At the PBE level, TiRhCu2Al8 (P422) shows a density of states within about 0.4 eV of the Fermi level of 0.479 states/eV per atom.
According to PBEsol, CaCdNi₅Zn₅ (P3m1, No. 156) has a density of states within about 0.4 eV of the Fermi level of 0.637 states/eV per atom.
According to WC, Mn₂FeNi₉ (P4/mmm, No. 123) has a density of states within about 0.4 eV of the Fermi level of 0.875 states/eV per atom, a spin polarisation near the Fermi level of -18.33 % and a largest spin moment on one atom of 3.217 μB.
At the r2SCAN+rVV10 level, AsAl₃B₂N₆ (P3m1, No. 156) (remark: doubtful) shows a density of states within about 0.4 eV of the Fermi level of 0.228 states/eV per atom.
At the PBEsol level, NbRu₃O₈ (Cmmm, No. 65) shows a density of states within about 0.4 eV of the Fermi level of 0.523 states/eV per atom.
At the PBE level, Au₈In₃Bi (P6̄m2, No. 187) (remark: doubtful) shows a density of states within about 0.4 eV of the Fermi level of 0.344 states/eV per atom.
At the PBE level, Rb₂Sr₈Si₃S₅ (Fmm2, No. 42) (remark: doubtful) shows a density of states within about 0.4 eV of the Fermi level of 0.470 states/eV per atom.
At the PBEsol level, Mn5B2Si (I4/mcm) shows a density of states within about 0.4 eV of the Fermi level of 0.902 states/eV per atom, a spin polarisation near the Fermi level of 18.67 % and a largest spin moment on one atom of 1.365 μB.
According to PBEsol, Zr₃NbTi₄Si₈ (Pmm2, No. 25) (-1.6% biaxial strain in the (001) plane) has a density of states within about 0.4 eV of the Fermi level of 0.582 states/eV per atom.
At the PBEsol level, ZrHf₇Si₈ (Pmmm, No. 47) (on the lattice of ZrTi7Si8) shows a density of states within about 0.4 eV of the Fermi level of 0.377 states/eV per atom.
According to r²SCAN, Ru₄Pt₂NiAl₇ (P4mm, No. 99) has a density of states within about 0.4 eV of the Fermi level of 0.417 states/eV per atom.
According to PBE, Co₂Ni₂CuPd (P3m1, No. 156) has a density of states within about 0.4 eV of the Fermi level of 1.175 states/eV per atom, a spin polarisation near the Fermi level of -67.73 % and a largest spin moment on one atom of 1.840 μB.